Formula, Space group, Theory, Volume [Å³/atom]
Mg2ZnAs2, P3m1, LDA, 19.4